Calculated properties

Within HSE06-D3//r²SCAN+rVV10, HfCp(NMe2)3 adsorbed on hydroxylated monoclinic HfO2(001), with 7.6 bridging OH per nm² (coverage 0.95 per nm², reacted: HfC11H24N3 (with H from the surface, on Hf and O)) (remark: not checked against measurements; other products may be lower) is found to have an E_ads for reactive adsorption from the gas phase (negative if exothermic) of -1.92 eV.